Q: What does optB86b-vdW give for Fe5Mn2Pd3 (space group P2/m, #10) (remark: doubtful)?
A: The electronic density of states near the Fermi level (within about 0.2 eV) is 0.949 states/eV per atom, the electron spin polarization in an energy window around EF is -3.87 % and the highest spin magnetic moment among all atomic sites is 2.773 Bohr magnetons.

Task: estimate the DFT-LDA result for L12 FePd3 (at 7.5 gigapascals).
Answer: electronic density of states near the Fermi level (within about 0.2 eV) 1.132 states/eV per atom, electron spin polarization in an energy window around EF -55.02 % and highest spin magnetic moment among all atomic sites 3.086 Bohr magnetons
Experiment gives FePd3 (Cu3Au (L1_2) type, ordered, Pm-3m) at ambient pressure an ordered moment of 3 μB (for Fe, extrapolated to 0 K, neutron diffraction and magnetization).

Q: What does r²SCAN+rVV10 give for CoMn3Si2V2 (space group R3m, #160) (remark: doubtful: the average over energy may be far from the value at the Fermi level itself, and can even change the other way)?
A: The electronic density of states near the Fermi level (within about 0.2 eV) is 0.166 states/eV per atom.

Q: What does WC give for C3CrSiTi (space group P3m1, #156) (constrained to the WTiSiC3 lattice)?
A: The electronic density of states near the Fermi level (within about 0.2 eV) is 0.335 states/eV per atom, the electron spin polarization in an energy window around EF is 49.52 % and the highest spin magnetic moment among all atomic sites is 1.637 Bohr magnetons.

Task: estimate the PBEsol+SOC result for Mo7Ni2Rh (space group P3m1, #156).
Answer: electronic density of states near the Fermi level (within about 0.2 eV) 1.014 states/eV per atom

Q: What does DFT-LDA give for Fe4STe3 (space group P4mm)?
A: The electronic density of states near the Fermi level (within about 0.2 eV) is 0.858 states/eV per atom, the electron spin polarization in an energy window around EF is 1.94 % and the highest spin magnetic moment among all atomic sites is 1.973 Bohr magnetons.

Q: What does optB88-vdW give for Al3Ga2Hg3Pd (space group P-62m, #189) (constrained to the Mg3PdGa2Al3 lattice)?
A: The electronic density of states near the Fermi level (within about 0.2 eV) is 0.369 states/eV per atom.

Task: estimate the DFT-LDA result for Zr2TiSe3Te3 (space group P3m1) (at 4.5 GPa).
Answer: electronic density of states near the Fermi level (within about 0.2 eV) 0.339 states/eV per atom

Task: estimate the DFT-LDA result for AgScZn6 (space group P4/mmm, #123).
Answer: electronic density of states near the Fermi level (within about 0.2 eV) 0.290 states/eV per atom

Q: What does optB86b-vdW give for Y4PdCu2Zn (space group R-3m)?
A: The electronic density of states near the Fermi level (within about 0.2 eV) is 0.623 states/eV per atom.

Task: estimate the HSE06 hybrid DFT result for InNV2 (space group P6_3/mmc, #194) (constrained to the Ti2InN lattice).
Answer: electronic density of states near the Fermi level (within about 0.2 eV) 0.607 states/eV per atom

Task: estimate the r²SCAN+SOC result for Ti (space group Fd-3m, #227).
Answer: electronic density of states near the Fermi level (within about 0.2 eV) 0.854 states/eV per atom, highest spin magnetic moment among all atomic sites 0.976 Bohr magnetons and max. abs. orbital moment on a single atom 0.013 Bohr magnetons

Q: What does GGA-PBEsol give for CHf4Mg2N (space group P-3m1, #164)?
A: The electronic density of states near the Fermi level (within about 0.2 eV) is 0.562 states/eV per atom.

Task: estimate the AM05 result for GaMnNiRh (space group Pmmm, #47).
Answer: electronic density of states near the Fermi level (within about 0.2 eV) 0.414 states/eV per atom, average Fermi velocity 4.211 10⁵ m/s, electron spin polarization in an energy window around EF 3.63 % and highest spin magnetic moment among all atomic sites 3.580 Bohr magnetons

Q: What does r²SCAN+rVV10 give for CrZr8 (space group I4/mmm, #139)?
A: The electronic density of states near the Fermi level (within about 0.2 eV) is 1.436 states/eV per atom.

Task: estimate the AM05 result for CoHf5Os4 (space group P4/mmm, #123) (ε_biax = +3% in the (001) plane, all other strains zero) (remark: doubtful).
Answer: electronic density of states near the Fermi level (within about 0.2 eV) 0.353 states/eV per atom

Task: estimate the GGA-PBEsol result for Cr7Pt (space group I4/mmm, #139) (remark: doubtful).
Answer: electronic density of states near the Fermi level (within about 0.2 eV) 0.844 states/eV per atom, electron spin polarization in an energy window around EF 27.78 % and highest spin magnetic moment among all atomic sites 1.143 Bohr magnetons

Q: What does r2SCAN meta-GGA give for AuCuLa2Pt2Zn4 (space group P-4m2, #115) (uniaxial ε_[110] = +2.25%, ε⊥ = 0)?
A: The electronic density of states near the Fermi level (within about 0.2 eV) is 0.541 states/eV per atom, the ΔE vs. the undeformed cell is 2.827 meV/atom and the tension-positive uniaxial stress is 2.215 GPa.

Task: estimate the optB88-vdW result for IrCuAl2 (space group Cmme) (at 1.5 GPa).
Answer: electronic density of states near the Fermi level (within about 0.2 eV) 0.084 states/eV per atom

Task: estimate the BEEF-vdW result for GeNbO4 (space group Cmmm, #65) ((001) in-plane biaxial strain of -1%).
Answer: electronic density of states near the Fermi level (within about 0.2 eV) 0.252 states/eV per atom, ΔE vs. the undeformed cell 2.879 meV/atom and mean in-plane stress (negative in compression) -4.011 GPa

Task: estimate the optB86b-vdW result for Al3Fe2RhZr3 (space group P-62m, #189).
Answer: electronic density of states near the Fermi level (within about 0.2 eV) 0.785 states/eV per atom

Q: What does HSE06 hybrid DFT give for AlIn3N3P (space group P3m1, #156)?
A: The electronic density of states near the Fermi level (within about 0.2 eV) is 0.054 states/eV per atom.

Task: estimate the r2SCAN meta-GGA result for AuRh7 (space group Fm-3m, #225) (-2.4% [110] uniaxial strain).
Answer: electronic density of states near the Fermi level (within about 0.2 eV) 1.572 states/eV per atom, ΔE vs. the undeformed cell 9.479 meV/atom and tension-positive uniaxial stress -9.443 GPa

Task: estimate the GGA-PBEsol result for ordered MnSn0.5Ge0.5 (space group I4mm, #107) ((001) in-plane biaxial strain of +3%).
Answer: electronic density of states near the Fermi level (within about 0.2 eV) 0.793 states/eV per atom, average Fermi velocity 1.359 10⁵ m/s, ΔE vs. the undeformed cell 21.52 meV/atom and mean in-plane stress (negative in compression) 7.261 GPa

Q: What does N12 give for Au3CuRe (space group C2/c, #15) ((100) in-plane biaxial strain of -2%)?
A: The electronic density of states near the Fermi level (within about 0.2 eV) is 0.938 states/eV per atom, the electron spin polarization in an energy window around EF is -7.20 % and the highest spin magnetic moment among all atomic sites is 0.592 Bohr magnetons.

Q: What does GGA-PBEsol give for MnP-type PW (space group Pnma, #62)?
A: The electronic density of states near the Fermi level (within about 0.2 eV) is 0.403 states/eV per atom, the GH is 132.4 GPa, the E_VRH is 336.3 GPa, the Hill-averaged Poisson ratio is 0.270, the longitudinal sound velocity vl (polycrystalline) is 5.798 km/s and the shear sound speed (polycrystalline) is 3.255 km/s.

Task: estimate the GGA-PBEsol result for BaIn2 (space group P6/mmm, #191).
Answer: electronic density of states near the Fermi level (within about 0.2 eV) 0.688 states/eV per atom, average Fermi velocity 5.627 10⁵ m/s, GH 18.95 GPa, E_VRH 46.72 GPa, elastic constant C11 78.31 GPa and elastic constant C12 19.96 GPa

Q: What does r2SCAN meta-GGA give for As3Ba2Mn2PRh2 (space group C2, #5) (at 3 gigapascals)?
A: The electronic density of states near the Fermi level (within about 0.2 eV) is 0.532 states/eV per atom.

Q: What does TM give for AlCuV (space group I4mm, #107)?
A: The electronic density of states near the Fermi level (within about 0.2 eV) is 0.535 states/eV per atom and the average Fermi velocity is 3.354 10⁵ m/s.

Task: estimate the vdW-DF-cx result for AgAlRhTi (space group I-4m2, #119) (constrained to the TiCoAgAl lattice).
Answer: electronic density of states near the Fermi level (within about 0.2 eV) 0.814 states/eV per atom and average Fermi velocity 2.623 10⁵ m/s

Task: estimate the DFT-LDA result for Ni4Ti (space group R-3m, #166).
Answer: electronic density of states near the Fermi level (within about 0.2 eV) 1.544 states/eV per atom, electron spin polarization in an energy window around EF -49.72 % and highest spin magnetic moment among all atomic sites 0.535 Bohr magnetons

Task: estimate the PBEsol+SOC result for CLaOs2Zn2 (space group P4/mmm, #123).
Answer: electronic density of states near the Fermi level (within about 0.2 eV) 0.523 states/eV per atom